Computed values

Sn₂AgCa₂ (C2/m)
functional: r²SCAN
⟨q_Bader⟩(Ca): 1.38 e
⟨q_Bader⟩(Ag): -0.72 e
⟨q_Bader⟩(Sn): -1.02 e

In₄Pt (P4/mmm)
functional: r²SCAN
⟨q_Bader⟩(Pt): -1.31 e
⟨q_Bader⟩(In): 0.33 e

ScCuTe₂ (R3m)
functional: r2SCAN+rVV10
⟨q_Bader⟩(Cu): 0.16 e
⟨q_Bader⟩(Sc): 1.67 e
⟨q_Bader⟩(Te): -0.92 e

Ti₂YBa₃O₈ (P1̄)
functional: r2SCAN+U
⟨q_Bader⟩(Ba): 1.54 e
⟨q_Bader⟩(Y): 2.20 e
⟨q_Bader⟩(Ti): 2.10 e
⟨q_Bader⟩(O): -1.38 e

C₆H₈N₄O₂ (P2₁/c)
functional: r2SCAN+rVV10
⟨q_Bader⟩(C): 0.63 e
⟨q_Bader⟩(H): 0.45 e
⟨q_Bader⟩(O): -1.21 e
⟨q_Bader⟩(N): -1.25 e

GaNiLa₂ (P2₁/m)
functional: r²SCAN
⟨q_Bader⟩(La): 1.12 e
⟨q_Bader⟩(Ni): -1.15 e
⟨q_Bader⟩(Ga): -1.08 e

Co₉Cr₂Ti (R3m)
functional: r²SCAN
⟨q_Bader⟩(Ti): 1.38 e
⟨q_Bader⟩(Cr): 0.76 e
⟨q_Bader⟩(Co): -0.32 e

LiNbO3-type ReLiO₃
functional: r²SCAN
⟨q_Bader⟩(Li): 0.91 e
⟨q_Bader⟩(Re): 2.60 e
⟨q_Bader⟩(O): -1.17 e

Al₆Ni₅Co (Cmmm)
functional: r²SCAN
⟨q_Bader⟩(Co): -1.93 e
⟨q_Bader⟩(Ni): -1.88 e
⟨q_Bader⟩(Al): 1.89 e

W₃Ta₅ (Cmmm)
functional: r²SCAN
⟨q_Bader⟩(Ta): 0.47 e
⟨q_Bader⟩(W): -0.79 e

SnTiZr₃ (P2₁/c)
functional: r²SCAN
⟨q_Bader⟩(Zr): 0.44 e
⟨q_Bader⟩(Ti): 0.28 e
⟨q_Bader⟩(Sn): -1.60 e

Zr6Sn2C (Fm-3m)
functional: r²SCAN
⟨q_Bader⟩(Zr): 0.94 e
⟨q_Bader⟩(Sn): -1.72 e
⟨q_Bader⟩(C): -2.22 e